intermetallic Hf2Pd2GaBi (P-4m2, tetragonal) by PET-OMat-S+D3(BJ) (machine-learned potential) => bulk modulus 129 GPa
LiZrPtIn (P4/nmm) by DFT (LDA) => theoretical band gap 0.00 eV